Calculated properties

Task: estimate the r2SCAN result for Cl on C's site next to Sc on Si's site in 4H-SiC (space group P63mc) (4H polytype, charge -1, C1 symmetry, atom: the defect's Cl, with 3 Si and 1 Sc as neighbours).
Answer: largest wavenumber from the one-atom partial Hessian (rest of the lattice frozen) 362 cm⁻¹, Einstein wavenumber along the intermediate principal axis (all other atoms fixed) 302 cm⁻¹ and Einstein-oscillator wavenumber ν̃_E for one atom vibrating along its axis of smallest force constant in an otherwise rigid lattice 245 cm⁻¹

Task: estimate the PBEsol at r2SCAN's lattice result for the oxygen-nitrogen pair (O_C–N_C) in diamond (C) (charge -1, Cs symmetry, atom: the defect's N, with 3 C as neighbours).
Answer: largest wavenumber from the one-atom partial Hessian (rest of the lattice frozen) 1017 cm⁻¹